Calculations on NbMo3S7Se in Pm with TM (remark: doubtful) yield an electronic DOS in a window of about ±0.4 eV centered on the Fermi energy of 0.271 states/eV per atom. Calculations on Li_{Cu} (next to 2 Cu and 10 Pd) in Pd5Cu3 in Cmmm (1-in-12 replacement) with DFT (PBEsol) yield an electronic DOS in a window of about ±0.4 eV centered on the Fermi energy of 0.892 states/eV per atom. With HSE06 hybrid DFT, we obtain for YZr3Al8 in R3m an electronic DOS in a window of about ±0.4 eV centered on the Fermi energy of 0.299 states/eV per atom. Calculations on a neutral Ni vacancy (next to 4 Co, 2 Fe, 4 Ni and 2 Pd) in FeCo2PdNi4 in P-4m2 (32-atom cell) with r2SCAN meta-GGA yield an electronic DOS in a window of about ±0.4 eV centered on the Fermi energy of 0.784 states/eV per atom, a spin polarization near EF of -64.83 %, a net spin magnetic moment per cell of 39.13 μ_B and a largest local magnetic moment (spin contribution) of 3.092 μ_B. With r2SCAN meta-GGA, we obtain for Co_{Pt} (site 4 of 5) in Pt5Cu3 in P1 (1-in-15 replacement) an electronic DOS in a window of about ±0.4 eV centered on the Fermi energy of 0.770 states/eV per atom, a spin polarization near EF of -5.51 %, a net spin magnetic moment per cell of 3.08 μ_B and a largest local magnetic moment (spin contribution) of 2.253 μ_B. Calculations on a neutral O interstitial in Fe7Pt3Ni2 in P2/m (24-atom cell) with WC yield an electronic DOS in a window of about ±0.4 eV centered on the Fermi energy of 0.814 states/eV per atom, a spin polarization near EF of -33.63 %, a net spin magnetic moment per cell of 43.8 μ_B and a largest local magnetic moment (spin contribution) of 2.823 μ_B. With DFT (PBEsol), we obtain for Mg_{Fe} in bcc Fe (1-in-32 replacement) an electronic DOS in a window of about ±0.4 eV centered on the Fermi energy of 0.953 states/eV per atom, a spin polarization near EF of 31.67 %, a net spin magnetic moment per cell of 63.92 μ_B and a largest local magnetic moment (spin contribution) of 2.179 μ_B. Calculations on YNiAl5 in P4/mmm with DFT-LDA yield an electronic DOS in a window of about ±0.4 eV centered on the Fermi energy of 0.322 states/eV per atom. Calculations on Sn_{Ti} in L12 TiPt3 (12.5% Sn substitution) with optB88-vdW yield an electronic DOS in a window of about ±0.4 eV centered on the Fermi energy of 0.715 states/eV per atom. With r2SCAN-L, we obtain for TiNb3C3 in R3m an electronic DOS in a window of about ±0.4 eV centered on the Fermi energy of 0.494 states/eV per atom. With r2SCAN+rVV10, we obtain for MnNiS4 in C2/m an electronic DOS in a window of about ±0.4 eV centered on the Fermi energy of 0.332 states/eV per atom, a spin polarization near EF of -24.20 % and a largest local magnetic moment (spin contribution) of 2.966 μ_B. With DFT-LDA, we obtain for Sr2Zn3Ga4Si in P-4m2 an electronic DOS in a window of about ±0.4 eV centered on the Fermi energy of 0.324 states/eV per atom. Calculations on Cu_{Pt} in HfRuPtSi2 in I-4m2 (1-in-5 replacement) with vdW-DF3-opt1 yield an electronic DOS in a window of about ±0.4 eV centered on the Fermi energy of 0.413 states/eV per atom. With DFT (PBEsol), we obtain for V_{Ba}^{0} in Ba2MgBiO6 in Fm-3m (supercell of 30 atoms) an electronic DOS in a window of about ±0.4 eV centered on the Fermi energy of 0.870 states/eV per atom. With DFT (PBEsol), we obtain for As_{Si} in SrAgSi in P63/mmc (1-in-8 replacement) an electronic DOS in a window of about ±0.4 eV centered on the Fermi energy of 0.660 states/eV per atom. Calculations on C_{Ge} (next to 4 Ge, 2 Mo, 1 Si and 3 W) in WMo2Ge4Si2 in Fmm2 (8.33% C substitution) with r2SCAN meta-GGA yield an electronic DOS in a window of about ±0.4 eV centered on the Fermi energy of 0.225 states/eV per atom. With r2SCAN+D3(BJ), we obtain for WV3Se8 in Cm an electronic DOS in a window of about ±0.4 eV centered on the Fermi energy of 0.283 states/eV per atom, a spin polarization near EF of 1.38 % and a largest local magnetic moment (spin contribution) of 1.046 μ_B. Calculations on Mg3RuZn8 in P3m1 with r2SCAN-L yield an electronic DOS in a window of about ±0.4 eV centered on the Fermi energy of 0.251 states/eV per atom. With DFT (PBEsol), we obtain for H_{i}^{0} in Y2SnC in R-3m (supercell of 28 atoms) an electronic DOS in a window of about ±0.4 eV centered on the Fermi energy of 0.352 states/eV per atom. Calculations on Sb substituting for Bi in BaPd4BiP2 in P4/mmm (1 in 4) with rMS-RPBEl yield an electronic DOS in a window of about ±0.4 eV centered on the Fermi energy of 0.597 states/eV per atom. Calculations on Se_{O} (site 4 of 8) in HfNb2TiO8 in Pm (1-in-16 replacement) with DFT (PBEsol) yield an electronic DOS in a window of about ±0.4 eV centered on the Fermi energy of 0.176 states/eV per atom. Calculations on V_{Mg}^{0} (site 3 of 3) in ordered Mg0.875Zn0.125 in P3m1 (supercell of 72 atoms) with HSE06 hybrid DFT yield an electronic DOS in a window of about ±0.4 eV centered on the Fermi energy of 0.311 states/eV per atom. With r2SCAN meta-GGA, we obtain for v_{Ni}^{0} (site 3 of 5) in VNi14Ge in P4/mmm (supercell of 32 atoms) (remark: doubtful: the average over energy may be far from the value at the Fermi level itself, and can even change the other way) an electronic DOS in a window of about ±0.4 eV centered on the Fermi energy of 1.003 states/eV per atom. Calculations on Pd_{Hf}^{0} in MgHf2Pd9 in P4/mmm (supercell of 24 atoms) with r2SCAN+SOC yield an electronic DOS in a window of about ±0.4 eV centered on the Fermi energy of 0.697 states/eV per atom. With SG4, we obtain for V_{Sr}^{0} in ordered Sr0.5Ca1.5Zn in P4mm (supercell of 24 atoms) an electronic DOS in a window of about ±0.4 eV centered on the Fermi energy of 0.888 states/eV per atom. With r2SCAN meta-GGA, we obtain for W_{Cr} in Ba3Cr2O8 in R-3m (1-in-4 replacement) an electronic DOS in a window of about ±0.4 eV centered on the Fermi energy of 0.296 states/eV per atom, a spin polarization near EF of 100 %, a net spin magnetic moment per cell of 4 μ_B and a largest local magnetic moment (spin contribution) of 1.335 μ_B. With DFT-LDA, we obtain for Rh3NiAl4 in P4/mmm an electronic DOS in a window of about ±0.4 eV centered on the Fermi energy of 0.367 states/eV per atom. With rVV10, we obtain for Mo substituting for W in Ti2WC2 in R3m (25% Mo) an electronic DOS in a window of about ±0.4 eV centered on the Fermi energy of 0.391 states/eV per atom. Calculations on Pt_{Pd} (next to 12 Pd) in FePd7 in Fmmm (1-in-28 replacement) with HSE06 hybrid DFT yield an electronic DOS in a window of about ±0.4 eV centered on the Fermi energy of 0.487 states/eV per atom, a spin polarization near EF of -52.99 %, a net spin magnetic moment per cell of 24.66 μ_B and a largest local magnetic moment (spin contribution) of 3.848 μ_B. Calculations on Ag9In5 in P3m1 with r2SCAN meta-GGA (remark: doubtful) yield an electronic DOS in a window of about ±0.4 eV centered on the Fermi energy of 0.303 states/eV per atom. Calculations on Cl_{O} in Bi3Se3O in P63/m (1-in-4 replacement) with HISS (remark: doubtful) yield an electronic DOS in a window of about ±0.4 eV centered on the Fermi energy of 0.246 states/eV per atom. With TASK, we obtain for Hf4Ti4NiPd3 in Pm an electronic DOS in a window of about ±0.4 eV centered on the Fermi energy of 0.803 states/eV per atom.